formula & case & method & remark & isotropic component of the phosphorus-31 hyperfine tensor [MHz] & b(³¹P) (A∥ = a + 2b) [MHz] \\
\hline
3C-GaP & complex formed by phosphorus-site sulfur and phosphorus-site sulfur, charge +1, spin 1/2, about C2v symmetry, nucleus: P with 4 Ga at 2.35 to 2.39 Å, 2.39 Å from the atom with the most spin, mean of 2 alike & HSE06 & this charge is never the stable one; the isotropic part lacks core polarization & 137 & 18.1 \\
zinc-blende InP & complex formed by phosphorus-site oxygen and the hydrogen interstitial, charge +1, spin 1/2, about C3v symmetry, nucleus: P with 4 In at 2.55 to 2.59 Å, 4.11 Å from the atom with the most spin, mean of 6 alike & DD-PBE0 on HSE06 geometries & this charge is never the stable one; the isotropic part lacks core polarization & 3.03 & 3.25 \\